With HSE06, we obtain for Ca5MgTeS5 (Cm) (remark: doubtful: it includes the strain energy of another functional's geometry) a ΔE_mix vs. C2/m Ca5MgS6 and C2/m Ca5MgTe6 of 38.60 meV/atom.